Computed values

At the RPBE//rev-vdW-DF2 level, Ti(CH3NCH2)(N(CH3)2)3 adsorbed on Si-terminated C49-TiSi2(021) (axes a < c < b) (remark: the same calculation in rev-vdW-DF2 missed its lab check) shows a formation energy taking Ti(s), CH₄(g), NH₃(g) and H₂(g) as the reference states of 8.37 eV.

At the hybrid DFT (HSE06) level, the v_N–Si_N complex in beta-trisilicon tetranitride (charge -1, spin 1/2, on the N site with 3 Si at a mean 1.74 Å and the N site with 3 Si at a mean 1.74 Å, about C1 symmetry, nucleus: N with 3 Si at 1.73 to 1.74 Å, 6.03 Å from the atom with the most spin) (remark: this charge is never the stable one) shows an isotropic ¹⁴N hfcc of 7.54 MHz, an axial part b of the ¹⁴N hyperfine interaction (A∥ = a_iso + 2b) of 0.76 MHz, a C_Q(¹⁴N) of -2.53 MHz, a quadrupolar asymmetry parameter η_Q of 0.03, a Voronoi spin population of the atom of 0.016 electrons and a s-orbital spin population in the atom's PAW sphere of 0.002 electrons.